DFT results

Formula & Symmetry & Functional & Remark & Bulk elastic modulus [GPa] \\
\hline
AlGaInAs3 & No. 20 & DFT-PBEsol & - & 65 \\
PtRhMo2 & No. 47 & DFT-PBEsol & - & 300 \\
Ir4YSc & No. 216 & DFT-PBEsol & - & 228 \\
NbTi5C2N4 & No. 38 & MACE-MPA-0 (machine-learned potential) & - & 233 \\
SnLiCsBr2Cl4 & No. 5 & DFT-PBEsol & - & 13 \\
LaAlTa2O8 & Imm2 & DFT-PBEsol & - & 152 \\
HfZrVN3 & P63mc & DFT-PBEsol & - & 282 \\
antiperovskite Sc3CSn & - & DFT-PBEsol & - & 109 \\
In5AgCa & No. 123 & DFT-PBEsol & - & 50 \\
Au2AgMg3Ca6 & No. 65 & DFT-r2SCAN & - & 33 \\
Mg2Cd2TeS3 & Pm & DFT-PBEsol & doubtful: it relaxed to a cell whose proportions differ from the given one's by over 8% & 30 \\
AlInLi2Se2S2 & No. 5 & PET-MAD-S 1.6 (machine-learned potential) & - & 43 \\